(11-20) hexagonal Pd2AsTe surface (space group P-6m2), 9.9-Å-thick slab by MGGAC -> vacuum work function 5.08 eV
(100) tetragonal Y2AuSi2 surface (space group P4/mbm), 6.8-Å-thick slab by r2SCAN -> vacuum work function 3.11 eV
MgZnBi, antimony-for-bismuth substitution in a sheet, site fraction 1/8 by vdW-DF2 (remark: doubtful) -> vacuum work function 4.68 eV
(010) orthorhombic ZrMoGe surface (space group Pnma), 5.3-Å-thick slab by r2SCAN -> vacuum work function 3.96 eV
(110) C49-TiSi2 surface, 13.6-Å-thick slab by HSE06 -> vacuum work function 3.32 eV; vs experiment: TiSi2 (Fddd): work function = 3.95 eV
(001) cubic PtSbTe surface (space group P2_13), 9.8-Å-thick slab by rMS-RPBEl -> vacuum work function 4.43 eV
CrP, (100) film, about 9 Å thick, with Mo for the outermost Cr by r2SCAN -> vacuum work function 4.81 eV
(100) tetragonal CaMgPt2Al surface (space group I-4m2), 8.2-Å-thick slab by PBEsol -> vacuum work function 3.75 eV
(101) γ-CuTi-type TiAg surface, 13.5-Å-thick slab by HSE06 -> vacuum work function 4.09 eV
CaPdBi, (110)-cut slab, roughly 7 angstroms thick by PBEsol -> vacuum work function 3.66 eV
Au6Ag5In (space group Immm), (001) surface, 18.2 Å film by PBEsol -> vacuum work function 4.70 eV
La6In2Sb, (10-10)-cut slab, ≈8-Å-thick layer with the outermost In substituted by Ga, indices in the ordered crystal's lattice basis by vdW-DF3-opt2 -> vacuum work function 3.20 eV
(110) cubic TiNiZnIn surface (space group F-43m), 6.6-Å-thick slab by WC -> vacuum work function 4.22 eV
(101) tetragonal Ti5GaSb2 surface (space group I4/mcm), 11.5-Å-thick slab by N12 -> vacuum work function 3.48 eV
(100) orthorhombic CrIr3 surface (space group Pmmn), 8.5-Å-thick slab by r2SCAN -> vacuum work function 5.25 eV
(11-20) rhombohedral CoPd2Ni4 surface (space group R3m), 5.1-Å-thick slab by r2SCAN -> vacuum work function 4.43 eV
(001) monoclinic Sr2O5I surface (space group C2), 11.3-Å-thick slab by BEEF-vdW -> vacuum work function 3.95 eV
(100) orthorhombic In2TeMoO8 surface (space group Cmmm), 10.1-Å-thick slab by PBEsol -> vacuum work function 6.57 eV
(10-10) hexagonal IrCo5 surface (space group P-62m), 7.5-Å-thick slab by r2SCAN -> vacuum work function 4.37 eV
ZrTa2N (space group P4/nmm), (100) surface, 9.9 Å film by BEEF-vdW -> vacuum work function 3.78 eV
(001) orthorhombic HfTi5In6 surface (space group Immm), 19.0-Å-thick slab by MVS -> vacuum work function 4.21 eV
Ta4CN3 (space group P-6m2), (11-20) surface, 7.4 Å film by vdW-DF2 -> vacuum work function 4.81 eV
(010) orthorhombic CrAs2 surface (space group Cmc2_1), 17.0-Å-thick slab by r2SCAN -> vacuum work function 4.95 eV
Ta3W2Mo2 (space group P-1), (001) surface, 11.9 Å film by TM -> vacuum work function 4.44 eV
InGa3Se4, neutral gallium vacancy (site 1 of 3) in a sheet, 32 atoms per supercell by r2SCAN+rVV10 (remark: doubtful) -> vacuum work function 5.91 eV
(100) tetragonal Ag4Zn5 surface (space group I4/mmm), 8.2-Å-thick slab by r2SCAN+SOC -> vacuum work function 4.17 eV
(001) tetragonal Cu8Sn surface (space group I4/mmm), 7.4-Å-thick slab by PBEsol (remark: doubtful: the k-mesh, or the interpolation on it, may be too coarse) -> vacuum work function 4.60 eV
TiPdCuIn (space group F-43m), (110) surface, 6.7 Å film by TASK -> vacuum work function 4.11 eV
(101) tetragonal ScHf4Rh5 surface (space group P4/mmm), 6.3-Å-thick slab by PBEsol -> vacuum work function 4.10 eV
(001) cubic MnGa12 surface (space group Im-3), 11.2-Å-thick slab by r2SCAN (remark: doubtful) -> vacuum work function 4.21 eV
TiTaMo4 (space group Cmmm), (010) surface, 14.3 Å film by EV93 -> vacuum work function 3.40 eV
(10-10) rhombohedral BaRh2Sb surface (space group R-3m), 5.2-Å-thick slab by PBEsol -> vacuum work function 2.75 eV